An O atom (bonded to 1 Ga and 2 Zn at 1.84 to 1.90 Å) in a-InGaZnO4 (low density, 5.24 g/cc) (defect-free quenched configuration #5) was studied in DFT-r2SCAN (remark: such values missed their lab check; a learned potential made the glass), where its ¹⁷O NMR quadrupolar coupling parameter C_Q equals 4.73 MHz and its asymmetry parameter of the nuclear quadrupole interaction equals 0.41.